{"formula": "Hf2CN", "sg": "P-3m1", "case": "Ti substituting for Hf, 1 in 18", "xc": "GGA-PBEsol", "substitution energy [eV]": 0.44}
{"formula": "(100)-oriented orthorhombic ordered Zr0.5Ti0.5O2 surface", "sg": "Pmma, orthorhombic", "case": "9.7 Å film", "xc": "LDA", "remark": "doubtful: it includes the strain energy of another functional's geometry", "surface energy [J/m²]": 1.05}
{"formula": "Ta2NbGe4Si2", "case": "film with its surfaces parallel to the (001) planes, about 13 Å thick (on the ordered crystal's own axes)", "xc": "r²SCAN", "density of states within about 0.2 eV of the Fermi level [states/eV per atom]": 0.643}
{"formula": "(100)-oriented tetragonal ordered Mg0.2Zn0.8S surface", "sg": "I-4, tetragonal", "case": "17.1 Å film", "xc": "PBE0@PBE", "theoretical band gap [eV]": 3.47}